DFT results

Q: What does r2SCAN+rVV10 give for a surface Ir atom (bonded to H, O and 9 Ir; 1.2 Å below the adsorbate-free surface's top heavy atom; one of 2 alike) beside reacted trisilylamine (split into H4NSi3 (on Ir and O) and 5 × H (on Ir)) on p(2×2)-O/Ir(111) (0.25 ML, fcc hollow) (θ = 0.98 nm⁻²) (remark: other products may be lower)?
A: The bond distance R(Ir–H) is 1.79 angstrom, the bond distance R(Ir–O) is 2.06 angstrom, the shortest Ir–Ir bond is 2.70 angstrom and the longest Ir–Ir bond is 2.74 angstrom.